anatase TiO2 with 1 Sc for Ti and 1 V for Ti in 16 formula units, lowest arrangement found, stress-free, space group P1, the ideal anatase cell's axes a ≤ b | PBEsol (remark: the same calculation in r2SCAN+rVV10 missed its lab check; the cell is polar, so this may be a frozen ferroelectric's response) | soft-mode frequency ω_s in the a direction: 244 cm⁻¹ | frequency of the soft mode polarized along b: 233 cm⁻¹ | soft-mode frequency (E ∥ c): 312 cm⁻¹ | relative contribution of the soft mode to the lattice dielectric constant along a: 0.12 | b-axis soft-mode contribution normalized to the b-axis ionic dielectric constant: 0.13 | proportion of the ionic dielectric response along c arising from the soft phonon: 0.13
CH₂C(C)C(C)CH(a) → CH₂CC(a) + CHCC(a) on the ruthenium (101̄1) surface | harmonic transition-state theory on optB88-vdW//rev-vdW-DF2 (remark: the same calculation in rev-vdW-DF2 missed its lab check on barriers) | log₁₀ of the forward rate constant k_f (s⁻¹) at 200 °C: 5.1 | log₁₀ of the forward rate constant k_f (s⁻¹) at 300 °C: 6.7 | log₁₀ of the forward rate constant k_f (s⁻¹) at 400 °C: 7.7 | base-10 logarithm of the per-site reverse rate constant in s⁻¹ at 300 °C and unit coverages: 3.6